{"compound": "Na₂CdSnCl₆", "space_group": "R3", "method": "r2SCAN-L", "calculated maximum gap around the Fermi energy [eV]": 2.998, "calculated energy separation between the highest filled and lowest empty states [eV]": 2.998}
{"compound": "Mg5S4Se", "space_group": "I4/mmm", "method": "r2SCAN", "calculated maximum gap around the Fermi energy [eV]": 3.217, "calculated energy separation between the highest filled and lowest empty states [eV]": 3.217}
{"compound": "In3AlAs3Sb", "space_group": "Pmm2", "method": "DD-PBE0", "calculated maximum gap around the Fermi energy [eV]": 0.387, "calculated energy separation between the highest filled and lowest empty states [eV]": 0.387}
{"compound": "Mg₂TiSiN₄", "space_group": "Pmn2₁", "system": "neutral Cu in an interstitial position (Cuᵢ), 32 atoms/cell", "method": "MVS", "calculated maximum gap around the Fermi energy [eV]": 2.836, "calculated energy separation between the highest filled and lowest empty states [eV]": 0.000}